First-principles data

Within r2SCAN, C at the Σ27 (115)[1-10] symmetric tilt grain boundary in fcc Cu (areal solute density 1.0 atoms/nm²) (remark: this method missed its lab check; may depend on the cell's size) is found to have a segregation energy from its most stable site in bulk Cu (negative if bound) (most stable site) of -0.55 eV.